Ca2BrF2 (P4/nmm) / optB86b-vdW / formation energy from the elements -3.1 eV/atom